First-principles data

Within DFT-PBEsol, lithium impurity at the CSL Σ5 (310)[001] symmetric tilt boundary in fcc copper (1 solute atom per 0.81 nm²) (remark: the same calculation in r2SCAN missed its lab check) is found to have a segregation energy from a substitutional site in bulk Cu (negative if bound) (most stable site) of -0.44 eV.